First-principles data

monoclinic HfO₂ (P2₁/c), Cu–Zr defect pair (Cuᵢ–Zr_Hf), charge 0, spin 1/2, about C1 symmetry, nucleus: Hf with 7 O at 2.07 to 2.27 Å and 1 Cu at 2.72 Å, 3.39 Å from the atom with the most spin by DFT-HSE06 (remark: hardly checked against measurements for such a metal; this charge is never the stable one; the isotropic part lacks core polarization) => smallest-magnitude principal value of the ¹⁷⁷Hf hyperfine tensor -3.80 MHz, hafnium-177 hyperfine interaction tensor eigenvalue with the middle absolute value -10.6 MHz, ¹⁷⁷Hf A-tensor eigenvalue of largest magnitude -12.8 MHz